* PdCu<sub>2</sub>GeS<sub>4</sub> in I-42m: r²SCAN absolute value of eQV_zz/h at the germanium nucleus 3.21 MHz, highest zero-field quadrupole resonance frequency of the Ge nuclei 0.535 MHz, principal EFG component V<sub>zz</sub> at the S site 10.4 ×10²¹ V/m², sulfur electric field gradient (EFG) asymmetry parameter 0.41, absolute value of eQV_zz/h at the sulfur nucleus 17.5 MHz, highest zero-field quadrupole resonance frequency of the S nuclei 8.97 MHz
* Zn<sub>3</sub>BaCs<sub>2</sub>F<sub>12</sub> in R-3m: r²SCAN absolute value of eQV_zz/h at the barium nucleus 45.7 MHz, highest zero-field quadrupole resonance frequency of the Ba nuclei 22.8 MHz, principal EFG component V<sub>zz</sub> at the Zn site 2.26 ×10²¹ V/m², zinc electric field gradient (EFG) asymmetry parameter 0.81, absolute value of eQV_zz/h at the zinc nucleus 6.68 MHz, highest zero-field quadrupole resonance frequency of the Zn nuclei 1.82 MHz
* Ga<sub>3</sub>Ba in P6<sub>3</sub>/mmc: r²SCAN absolute value of eQV_zz/h at the gallium nucleus 4.87 MHz, highest zero-field quadrupole resonance frequency of the Ga nuclei 2.74 MHz
* TiCuIn in Cmcm: r²SCAN absolute value of eQV_zz/h at the copper nucleus 2.13 MHz, highest zero-field quadrupole resonance frequency of the Cu nuclei 1.07 MHz, principal EFG component V<sub>zz</sub> at the In site -10.0 ×10²¹ V/m², indium electric field gradient (EFG) asymmetry parameter 0.48, absolute value of eQV_zz/h at the indium nucleus 187 MHz, highest zero-field quadrupole resonance frequency of the In nuclei 30.5 MHz
* Ba2Sr4Bi3F2 in I4/mmm: r2SCAN+rVV10 absolute value of eQV_zz/h at the strontium nucleus 27.7 MHz, highest zero-field quadrupole resonance frequency of the Sr nuclei 4.60 MHz, principal EFG component V<sub>zz</sub> at the F site -1.86 ×10²¹ V/m², fluorine electric field gradient (EFG) asymmetry parameter 0.00
* BeLuKTe<sub>3</sub> in Cmcm: r2SCAN+rVV10 absolute value of eQV_zz/h at the lutetium nucleus 713 MHz, highest zero-field quadrupole resonance frequency of the Lu nuclei 150 MHz, principal EFG component V<sub>zz</sub> at the Be site -0.24 ×10²¹ V/m², beryllium electric field gradient (EFG) asymmetry parameter 0.86, absolute value of eQV_zz/h at the beryllium nucleus 0.304 MHz, highest zero-field quadrupole resonance frequency of the Be nuclei 0.169 MHz
* InRu<sub>6</sub>La<sub>12</sub> in Im-3: r²SCAN absolute value of eQV_zz/h at the ruthenium nucleus 78.7 MHz, highest zero-field quadrupole resonance frequency of the Ru nuclei 21.7 MHz, principal EFG component V<sub>zz</sub> at the In site 0.00 ×10²¹ V/m²
* SnSc<sub>3</sub>Rb<sub>3</sub>Se<sub>8</sub> in R-3m: r2SCAN+rVV10 absolute value of eQV_zz/h at the scandium nucleus 1.77 MHz, highest zero-field quadrupole resonance frequency of the Sc nuclei 0.366 MHz, principal EFG component V<sub>zz</sub> at the Sn site -1.64 ×10²¹ V/m², tin electric field gradient (EFG) asymmetry parameter 0.00
* Cr<sub>2</sub>MnZnO<sub>6</sub> in R3: r2SCAN+U absolute value of eQV_zz/h at the manganese nucleus 4.23 MHz, highest zero-field quadrupole resonance frequency of the Mn nuclei 1.27 MHz
* BiInAu<sub>2</sub> in Pm: r²SCAN absolute value of eQV_zz/h at the bismuth nucleus 29.0 MHz, highest zero-field quadrupole resonance frequency of the Bi nuclei 4.63 MHz
* rhombohedral acetamide (C<sub>2</sub>H<sub>5</sub>NO): r2SCAN+rVV10 absolute value of eQV_zz/h at the nitrogen nucleus 2.68 MHz, highest zero-field quadrupole resonance frequency of the N nuclei 2.28 MHz
* Ti<sub>4</sub>As<sub>3</sub> in I-43d: r²SCAN absolute value of eQV_zz/h at the arsenic nucleus 40.2 MHz, highest zero-field quadrupole resonance frequency of the As nuclei 20.1 MHz